Calculated properties

Cs$_3$As [P6$_3$cm], S$_{\mathrm{As}}$ center, 1 of 6 replaced / LDA / calculated HOMO-LUMO gap: 0.000 eV
Cd$_5$Zn$_2$Se$_3$Te$_4$ [P1], Al$_{\mathrm{Cd}}$ center (site 5 of 5), 1 of 10 replaced / HSE06 / calculated maximum bandgap in the neighbourhood of the Fermi energy: 1.315 eV / calculated HOMO-LUMO gap: 0.000 eV
Ba$_3$Zn$_4$Ge$_2$ [C2/m] / PBEsol / formation energy per atom: -0.38 eV per atom
Al$_3$PAs$_2$ [P6$_3$mc], Se$_{\mathrm{As}}$ center (site 1 of 2), 1 of 16 replaced / r2SCAN (remark: doubtful) / ΔE$_{sub}$: 0.72 eV
MAX-phase Nb$_2$GaC, As$_{\mathrm{Ga}}$ center, 1 of 8 replaced / HSE06 / DOS within ~0.4 eV of E$_F$: 0.333 states/eV per atom
SnSi5Ge6 [P2], P substituting for Ge (next to 3 Si and 1 Sn), 1 in 12 / PBEsol / calculated HOMO-LUMO gap: 0.000 eV
CaMg$_5$As$_4$ [P-3m1], (11-20) slab, film 8.6 angstroms in thickness / SG4 / calculated direct gap E$_g$,dir: 0.855 eV
YSc2ZrSb2 [I4mm], (100) surface, 6.2 Å film / SCAN+rVV10 / vacuum work function: 3.43 eV
CaLaSi$_2$, (001)-oriented slab, thickness: approx. 13 Å, indexing: ordered cell / r2SCAN / vacuum work function: 3.68 eV
Ca$_5$Ir$_3$O$_{12}$ [P-62m], H$_{\mathrm{O}}$ center (5-fold site), 1 of 24 replaced / r2SCAN / ΔE$_{sub}$: 2.41 eV
Sr$_3$BeN$_2$O [P4/mmm], V$_{\mathrm{Be}}$ (q = 0) center, cell size N$_{atoms}$ = 28 / HSE06 (remark: doubtful) / calculated maximum bandgap in the neighbourhood of the Fermi energy: 1.133 eV
L11 PtCu, Cr$_{\mathrm{Cu}}$ center, 1 of 16 replaced / HSE06 (remark: doubtful) / net spin magnetisation per cell: 3.799 Bohr magnetons